When tetragonal lanthanum cobalt nickel antimonide La2CoNi3Sb4 [P-4m2] is calculated with r2SCAN meta-GGA, the intraband plasma frequency is 2.93 eV, the rms Fermi velocity ⟨v_F²⟩^(1/2) is 4.81 ×10⁵ m/s, the λ × ρ0 is 29.9 ×10⁻¹⁶ Ω m², the lowest free-carrier plasma energy is 2.05 eV, the maximum Drude plasma frequency is 3.29 eV and the ρλ product along the best axis is 23.9 ×10⁻¹⁶ Ω m².
We ran r2SCAN meta-GGA on orthorhombic V-Mo-Al compound V6Mo5Al [Immm] and found that its unscreened free-carrier plasma energy ħω_p is 4.15 eV, its unscreened plasma energy (minimum over polarisation directions) is 3.88 eV, its lowest plasmon frequency is 12.97 eV, its plasmonic figure of merit −ε′/ε″ at 633 nm is 0.16, its solar absorptivity of the opaque material is 34 % and its visible light transmission (VLT) through a 10 nm film is 16 %.
When monoclinic rhodium titanium sulfide RhTi6S12 [C2/m] is calculated with r2SCAN meta-GGA, the N(EF) is 0.29 per eV per atom.
We ran r2SCAN meta-GGA on orthorhombic V-Mo-Rh compound V4Mo3Rh [Pmmm] and found that its E_form is -0.22 eV/atom.
We ran r2SCAN meta-GGA on orthorhombic manganese nickel phosphide MnNi2P [Pnma] and found that its net spin moment is 0.00 Bohr magnetons per atom.
When monoclinic Ca-Cu-In compound Ca4CuIn [C2/c] is calculated with r2SCAN meta-GGA, the real part of the dielectric function at 633 nm is -11 and the absorptive part ε2 of the complex permittivity for 633 nm light is 11.
We ran r2SCAN+U on monoclinic BiO6SbV [C2/c] and found that its VBM offset between the two spin channels is 0.75 eV and its energy of the other spin channel's band edge above the conduction band minimum is 0.62 eV.
We ran r2SCAN meta-GGA on monoclinic MgAl(HPO4)(PO4)·2H2O [P21] and found that its stiffness matrix element C46 is -1.8 GPa.
When monoclinic C6H8KNO4 [C2/c] is calculated with r2SCAN+rVV10, the effective mass of electrons is 14.00 m_e.
When trigonal barium indium gallium fluoride BaInGaF6 [P3m1] is calculated with r2SCAN shifted to the HSE06 gap, the ordinary index no at 589 nm (E ⊥ c) is 1.77 and the nc(589 nm) is 1.73.
When NaAlBr4 [Pnma] is calculated with r2SCAN+rVV10, the hole effective mass along the c axis is 2.6 m_e, the mh* (∥ b) is 3.1 m_e and the m*h,a is 7.2 m_e.
We ran r2SCAN meta-GGA on trigonal strontium zinc technetium oxide Sr3ZnTc2O9 [P-3m1] and found that its electron effective mass mn* (density of states) is 4.9 m_e, its Nc at 300 K is 2.7e+20 cm⁻³, its energy separation to the next conduction band of the same spin is 0.01 eV, its hole effective mass is 2.7 m_e, its m*_DOS,h is 8.2 m_e and its Nv at 300 K is 5.9e+20 cm⁻³.